DFT results

monoclinic MgZn2(AsO4)2 (space group P21/c) was studied in DFT (r2SCAN), where its formation energy equals -1.77 eV/atom.

Within r2SCAN+SOC, orthorhombic Cs2PdAs2 (space group Cmcm) (remark: The undoped crystal's own electrons and holes change the coefficient by 10 μV/K or more up to 10¹⁹ per cm³ at 900 K, and the second set's often at heavier doping and lower temperature too. Those values hang on the gap, and on giving electrons and holes the same relaxation time. r2SCAN usually makes a gap too narrow. HSE06 gives these bands a gap of 1.40 eV) is found to have a undoped Seebeck coefficient (a, 600 K) of -783 μV/K, a undoped Seebeck coefficient (a, 900 K) of -555 μV/K, a undoped Seebeck coefficient (b, 600 K) of -809 μV/K, a undoped Seebeck coefficient (b, 900 K) of -584 μV/K, a undoped Seebeck coefficient (c, 600 K) of 342 μV/K and a undoped Seebeck coefficient (c, 900 K) of 208 μV/K.

tetragonal Mg2ZnCrN4 (space group I-42m) was studied in DFT (r2SCAN), where its largest longitudinal e equals 0.66 C/m², its largest longitudinal d equals 4.0 pC/N, its largest shear d equals 7.6 pC/N, its size of hydrostatic d equals 0.0 pC/N, its largest longitudinal g equals 31.6 mV m/N and its largest thickness coupling k2 equals 1.4 %.

Within DFT (r2SCAN), CaLaNS (space group R3m) (at 300 K) is found to have a frequency below which heat is carried in 100 nm grains (50%) of 86 cm-1 and a frequency below which heat is carried in 100 nm grains (90%) of 214 cm-1.